Computed values

## cobalt disilicide (CoSi₂) (space group #225), Cr at the Co position (Cr_Co)
PBEsol results
remark: it's magnetic in only some functionals
μ_Cr of the defect atom (local, > 0 if aligned with the cell moment): 1.14 Bohr magnetons